[DFT (r2SCAN)] In2BiAs [No. 122], (101) face: surface energy σ = 0.5 J m-2
[DFT (r2SCAN)] CuPdS2 [No. 131], (104) face: surface energy σ = 0.7 J m-2
[DFT (r2SCAN)] Li2BaSiS4 [No. 121], (100) face: surface energy σ = 0.5 J m-2
[DFT (r2SCAN)] orthorhombic CaZrO3 [Pnma], (140) surface: surface energy σ = 1.4 J m-2
[DFT (r2SCAN)] Sr2AuIn5 [Cmcm], (150) surface (remark: perhaps lowered by a distortion): surface energy σ = 0.6 J m-2
[r²SCAN+rVV10] AsPO4 [Pnma], (100) surface: surface energy σ = 0.5 J m-2
[DFT (r2SCAN)] Li2HgGeSe4 [I-42m], (112) surface: surface energy σ = 0.4 J m-2
[DFT (r2SCAN)] Ba3Bi2O6 [I4/mmm], (100) surface: surface energy σ = 0.4 J m-2
[r²SCAN+rVV10] 2H-PbI2 [No. 164], (01-13) face: surface energy σ = 0.2 J m-2
[DFT (r2SCAN)] Sc2Au [No. 62], (102) face: surface energy σ = 1.5 J m-2
[DFT (r2SCAN)] MnNi3Ga [No. 71], (301) face: surface energy σ = 2.1 J m-2
[r²SCAN+rVV10] LaBi3S6 [No. 11], (001) face: surface energy σ = 0.5 J m-2